Computed values

Compound & Case & Theory & Remark & Result \\
\hline
clean Co(0001) & reaction Mo(MeCp)(CO)2(NO) → Mo(MeCp)(CO)(NO)* + CO* (Mo(MeCp)(CO)2(NO) = dicarbonyl(methylcyclopentadienyl)(nitrosyl)molybdenum), simulation cell cross-section 0.84 nm² & r2SCAN+rVV10 & - & Mo-C distance at the transition state (a bond that the reaction breaks) 2.91 Å; lower bound on the transition state's imaginary frequency 116 cm-1 \\
bare Pt(111) & reaction Mo(MeCp)(CO)2(NO) → Mo(MeCp)(CO)(NO)* + CO* (Mo(MeCp)(CO)2(NO) = dicarbonyl(methylcyclopentadienyl)(nitrosyl)molybdenum), 1.07 nm² cell & r2SCAN+rVV10 & its electronic state is in doubt & Mo-C distance at the transition state (a bond that the reaction breaks) 2.63 Å; lower bound on the transition state's imaginary frequency 201 cm-1; zero-point correction to the transition-state energy (relative to the separated reactants) -0.02 eV \\
bare Mo(110) & reaction Mo(CO)6 → Mo(CO)5* + CO*, 1.12 nm² cell & r2SCAN+rVV10 & - & Mo-C distance at the transition state (a bond that the reaction breaks) 2.70 Å; lower bound on the transition state's imaginary frequency 92 cm-1; zero-point correction to the transition-state energy (relative to the separated reactants) -0.12 eV \\
bare cubic TaN(100), distorted & reaction Mo(CO)6 → Mo(CO)5* + CO*, simulation cell cross-section 1.54 nm² & r2SCAN+rVV10 & a structure isn't fully relaxed; the ideal slab's distortion is peculiar to this cell; the saddle may be that of another motion & Mo-C distance at the transition state (a bond that the reaction breaks) 3.05 Å; lower bound on the transition state's imaginary frequency 82 cm-1; zero-point correction to the transition-state energy (relative to the separated reactants) -0.03 eV \\